Within r²SCAN+D3(BJ), C7H10O5 (P21) (at 2 GPa) (remark: without LO-TO splitting) is found to have an ω_max(Γ) of 3281 cm⁻¹.
Within PBEsol+DMFT, VNbCs2S4 (#187) is found to have a long-time d-shell moment in the paramagnet (maximum over sites) of 0.445 μB, a largest instantaneous d-electron local moment of 1.945 μB and a mass enhancement m*/m of 1.642.